Crystal; Space group; Functional; Magnetic moment per atom [μ_B/atom]
HgPb2Sb4Zn; I-4, tetragonal; r2SCAN+rVV10; 0.00
calcium ferrite-type magnesium aluminium oxide; Pnma, orthorhombic; DFT-r2SCAN; 0.00
NaBa2O; Cmme; DFT-r2SCAN; 0.00
Pt3Si2; I4/mmm, tetragonal; DFT-r2SCAN; 0.00